Formula & Symmetry & Case & observed & Theory & Remark & Result \\
\hline
half-Heusler TiIrAs & - & (331) facet & - & r²SCAN & may be polar & surface energy 1.98 J m-2 \\
NaPt$_{2}$Al & Cmcm & (170) facet & - & r²SCAN+rVV10 & - & surface energy 1.09 J m-2 \\
Na$_{2}$Se (sodium selenide) & P6$_{3}$/mmc & - & - & HSE06+D3 & - & computed bandgap 2.71 eV \\
SrRh$_{6}$As$_{4}$ & P$\bar{6}$m2 & - & - & LDA & - & shear modulus G 74 GPa; E 197 GPa \\
Mg$_{3}$V$_{5}$O$_{8}$ & R$\bar{3}$m & - & - & r²SCAN+U & - & largest atom-resolved magnetic moment 2.19 μB; spontaneous magnetization 0.00 T; min(E$_{non}$-FM) − E$_{FM}$ -263.9 meV per magnetic atom \\
TaW$_{3}$N$_{6}$ & P6$_{3}$/mcm & (11$\bar{2}$2) facet & - & r²SCAN & - & surface energy 2.41 J m-2 \\
WC-type tantalum nitride & - & spin-paired calculation & TaN (hexagonal): formation enthalpy -251 kJ/mol (298 K) & r²SCAN & - & ΔH$_{f}$ -1.34 eV per atom \\
MnFeSi & P$\bar{6}$2m & (0001) facet & - & r²SCAN & - & surface energy 1.97 J m-2 \\
NaBi$_{12}$O$_{20}$ & I23 & - & - & r²SCAN & - & ρ 9.06 g/cm^3; E$_{compound}$ − E$_{competing}$ phases 82 meV atom⁻¹; atomization energy per atom 3.77 eV per atom; density of states at the Fermi level 0.55 per eV per atom \\
Zr$_{2}$Ge$_{3}$ & P4$_{2}$/nmc & spin-paired calculation & - & r²SCAN & - & ρ 7.19 g/cm^3; atomization energy per atom 5.32 eV per atom; density of states at the Fermi level 0.315 per eV per atom \\
Zn$_{9}$SnS$_{10}$ & C2 & - & - & r²SCAN, with faces that a learned potential relaxed and DFT didn't & - & E$_{f}$ (5 nm NP, from slabs relaxed by MLIP, not DFT) -0.802 eV per atom \\
Ta$_{17}$SbN$_{30}$ & Amm2 & (010) facet & - & r²SCAN & - & surface energy 1.39 J m-2 \\